DFT results

PET-MAD-S 1.6 (machine-learned potential) predicts that orthorhombic Cu5 Pt3 in Cmmm has a shear modulus (Hill average) of 64.89 GPa, a Young's modulus (Hill average) of 173.3 GPa, a Poisson's ratio (Hill average) of 0.336, a longitudinal speed of sound in a polycrystal of 4.285 km/s, a transverse speed of sound in a polycrystal of 2.131 km/s and an elastic Debye temperature of 301.9 K.
MACE-MPA-0 (machine-learned potential) predicts that tetragonal Co4 Ni3 in I4/mmm has a shear modulus (Hill average) of 108.2 GPa, a Young's modulus (Hill average) of 277.9 GPa, an elastic constant C11 of 380.6 GPa, an elastic constant C12 of 91.74 GPa, an elastic constant C13 of 165.2 GPa and an elastic constant C33 of 328.8 GPa.
PET-MAD-S 1.6 (machine-learned potential) predicts that monoclinic Cd1 Cs1 In1 P2 in C2/m has a shear modulus (Hill average) of 12.60 GPa, a Young's modulus (Hill average) of 33.02 GPa, a Poisson's ratio (Hill average) of 0.310, a longitudinal speed of sound in a polycrystal of 3.172 km/s, a transverse speed of sound in a polycrystal of 1.663 km/s and an elastic Debye temperature of 176.7 K.
r²SCAN predicts that rhombohedral F6 Sr1 Ti1 in R3̄m (at the lattice parameters of SrCrF₆) has a shear modulus (Hill average) of 31.14 GPa, a Young's modulus (Hill average) of 83.00 GPa, an elastic constant C11 of 123.3 GPa, an elastic constant C12 of 72.34 GPa and an elastic constant C13 of 44.79 GPa.
GGA-PBEsol predicts that monoclinic Ag1 Cu1 Ga2 Se1 Te3 in Pc has a shear modulus (Hill average) of 20.21 GPa, a Young's modulus (Hill average) of 53.83 GPa, a highest zone-centre vibration of the computed cell of 235.1 cm⁻¹, an energy relative to the P1 order with 67% unlike pairs of 26.85 meV/atom, a Poisson's ratio (Hill average) of 0.332 and a longitudinal speed of sound in a polycrystal of 3.677 km/s.
SevenNet-0 (machine-learned potential) gives orthorhombic C2 Fe1 Sc1 in Amm2 a shear modulus (Hill average) of 46.63 GPa, a Young's modulus (Hill average) of 126.7 GPa, a Poisson's ratio (Hill average) of 0.358, a longitudinal speed of sound in a polycrystal of 6.641 km/s, a transverse speed of sound in a polycrystal of 3.124 km/s and an elastic Debye temperature of 472.9 K.
MACE-MPA-0 (machine-learned potential) gives cubic Cr1 Fe3 in Pm3̄m a shear modulus (Hill average) of 62.01 GPa, a Young's modulus (Hill average) of 154.9 GPa, an elastic constant C11 of 131.0 GPa, an elastic constant C12 of 89.03 GPa, an elastic constant C44 of 123.1 GPa and a Poisson's ratio (Hill average) of 0.249.
SevenNet-0 (machine-learned potential) gives rhombohedral Al3 Ga4 P3 Sb4 in R3m a shear modulus (Hill average) of 16.82 GPa, a Young's modulus (Hill average) of 45.12 GPa, an elastic constant C11 of 71.69 GPa, an elastic constant C12 of 34.02 GPa, an elastic constant C13 of 31.50 GPa and an elastic constant C33 of 91.35 GPa.
PET-OMat-S (machine-learned potential) predicts that rhombohedral Cr2 Ta5 in R3̄m has a shear modulus (Hill average) of 52.49 GPa, a Young's modulus (Hill average) of 144.7 GPa, an elastic constant C11 of 261.2 GPa, an elastic constant C12 of 170.5 GPa, an elastic constant C13 of 159.3 GPa and an elastic constant C33 of 283.8 GPa.
MACE-MPA-0 (machine-learned potential) gives trigonal Co7 Ir5 in P3m1 (remark: not the ground state) a shear modulus (Hill average) of 134.8 GPa, a Young's modulus (Hill average) of 347.6 GPa, an elastic constant C11 of 524.9 GPa, an elastic constant C12 of 209.0 GPa, an elastic constant C13 of 148.4 GPa and an elastic constant C33 of 432.8 GPa.
PET-OMAD-S (machine-learned potential) predicts that orthorhombic Mg4 S7 Sn3 in Imm2 has a shear modulus (Hill average) of 19.90 GPa, a Young's modulus (Hill average) of 54.14 GPa, a Poisson's ratio (Hill average) of 0.360, a longitudinal speed of sound in a polycrystal of 4.798 km/s, a transverse speed of sound in a polycrystal of 2.241 km/s and an elastic Debye temperature of 275.4 K.
MACE-MPA-0 (machine-learned potential) gives tetragonal Be1 Cd1 O4 Sn1 in P4̄2c a shear modulus (Hill average) of 26.97 GPa, a Young's modulus (Hill average) of 73.03 GPa, a highest zone-centre vibration of the computed cell of 719.4 cm⁻¹, an energy relative to the I-4 order of 42.90 meV/atom, a Poisson's ratio (Hill average) of 0.354 and a longitudinal speed of sound in a polycrystal of 4.812 km/s.
MACE-MPA-0 (machine-learned potential) gives tetragonal Co1 Ga2 Mg1 Sr1 in P4/mmm a shear modulus (Hill average) of 32.63 GPa, a Young's modulus (Hill average) of 81.71 GPa, an elastic constant C11 of 159.4 GPa, an elastic constant C12 of 9.57 GPa, an elastic constant C13 of 8.72 GPa and an elastic constant C33 of 124.6 GPa.
MACE-MPA-0 (machine-learned potential) gives tetragonal Ge2 Pd7 V1 in I4/mmm a shear modulus (Hill average) of 51.17 GPa, a Young's modulus (Hill average) of 136.8 GPa, an elastic constant C11 of 195.5 GPa, an elastic constant C12 of 118.6 GPa, an elastic constant C13 of 114.7 GPa and an elastic constant C33 of 171.3 GPa.
rVV10 gives triclinic C₅₄H₅₈Sn₂ in P1̄ a shear modulus (Hill average) of 3.39 GPa, a Young's modulus (Hill average) of 9.09 GPa and a Poisson's ratio (Hill average) of 0.341.
GGA-PBEsol predicts that trigonal Al1 Ga1 In1 N3 in P3m1 has a shear modulus (Hill average) of 82.36 GPa, a Young's modulus (Hill average) of 212.4 GPa, an elastic constant C11 of 297.8 GPa, an elastic constant C12 of 105.5 GPa and an elastic constant C13 of 87.01 GPa.
PET-OMAD-S (machine-learned potential) gives KRhS2 in R3m a shear modulus (Hill average) of 35.12 GPa, a Young's modulus (Hill average) of 90.25 GPa, an elastic constant C11 of 134.5 GPa, an elastic constant C12 of 53.64 GPa, an elastic constant C13 of 41.30 GPa and an elastic constant C33 of 98.52 GPa.
GGA-PBEsol gives Rb2CsNbO4 in I-42m a shear modulus (Hill average) of 7.20 GPa, a Young's modulus (Hill average) of 19.92 GPa, an elastic constant C11 of 47.43 GPa, an elastic constant C12 of 23.59 GPa and an elastic constant C13 of 27.23 GPa.
MACE-MPA-0 (machine-learned potential) gives tetragonal Al4 Ga1 Sb5 in I4̄m2 a shear modulus (Hill average) of 25.35 GPa, a Young's modulus (Hill average) of 65.56 GPa, an elastic constant C11 of 92.41 GPa, an elastic constant C12 of 24.80 GPa, an elastic constant C13 of 41.57 GPa and an elastic constant C33 of 74.81 GPa.
SevenNet-0 (machine-learned potential) predicts that rhombohedral Hg1 P1 Sb1 in R3m (remark: doubtful: it relaxed to a cell whose proportions differ from the given one's by over 8%) has a shear modulus (Hill average) of 5.76 GPa, a Young's modulus (Hill average) of 15.56 GPa, an elastic constant C11 of 52.12 GPa, an elastic constant C12 of 25.36 GPa, an elastic constant C13 of 9.74 GPa and an elastic constant C33 of 11.98 GPa.
MACE-MPA-0 (machine-learned potential) gives orthorhombic Au1 Cu1 Ir1 Ni5 in Immm a shear modulus (Hill average) of 85.91 GPa, a Young's modulus (Hill average) of 225.4 GPa, a Poisson's ratio (Hill average) of 0.312, a longitudinal speed of sound in a polycrystal of 5.024 km/s, a transverse speed of sound in a polycrystal of 2.627 km/s and an elastic Debye temperature of 377.6 K.
SevenNet-0 (machine-learned potential) gives cubic Ba2 O7 Ru2 in Fd3̄m a shear modulus (Hill average) of 53.34 GPa, a Young's modulus (Hill average) of 141.7 GPa, an elastic constant C11 of 194.5 GPa, an elastic constant C12 of 109.2 GPa, an elastic constant C44 of 61.94 GPa and a Poisson's ratio (Hill average) of 0.328.
AM05 gives tetragonal Ag1 Cu1 Si1 Te4 Zn1 in I4̄ a shear modulus (Hill average) of 18.99 GPa, a Young's modulus (Hill average) of 50.56 GPa, an elastic constant C11 of 67.42 GPa, an elastic constant C12 of 41.93 GPa, an elastic constant C13 of 41.84 GPa and an elastic constant C33 of 64.35 GPa.
PET-OMat-S (machine-learned potential) gives rhombohedral Cs1 Na2 P1 in R3̄m (at the lattice parameters of CsNa₂As) a shear modulus (Hill average) of 6.68 GPa, a Young's modulus (Hill average) of 16.29 GPa, an elastic constant C11 of 34.68 GPa, an elastic constant C12 of 9.43 GPa, an elastic constant C13 of -0.85 GPa and an elastic constant C33 of 14.57 GPa.